First-principles data

[r2SCAN ΔSCF on r2SCAN+rVV10 geometries] surface-fluorinated monoclinic HfO2(001) bearing 7.6 bridging fluorine atoms per square nanometer, F atom (bonded to Mo; F-Mo 1.83 Å) of intact adsorbed MoF6, 0.95 nm⁻² coverage (remark: not checked against measurements; one of several forms of this termination; the surface is metastable, as it has a lower form; partly dissociated, with a bond stretched by over 18%; at best metastable, as a reacted form is lower; less sure, as electrons probably drifted into a level that the hole pulls down): core-level F 1s binding-energy shift (relative to F bonded to Mo in gaseous MoF6) = -2.10 eV, final-state (screening) part of the F 1s shift (relative to F bonded to Mo in gaseous MoF6) = -1.58 eV